Computed values

r2SCAN+rVV10 gives Ga2GeTe in I-42d, No. 122 (at 300 K) a third- to second-order force ratio F3/F2 in percent at classical thermal displacements of 18, a four-phonon scattering as a percentage of all scattering of heat-carrying phonons of 11 and an off-diagonal contribution to lattice thermal conductivity in percent of 1.